Calculated properties

According to r2SCAN on HSE06 geometries, the point defect Y_i in Si (charge +1, spin 1, about C3v symmetry, nucleus: Si with 4 Si at 2.35 to 2.36 Å, 5.99 Å from the atom with the most spin, mean of 3 alike) (remark: the ground state is unsure) has an integrated spin magnetization in the atom's Voronoi volume of 0.008 electrons.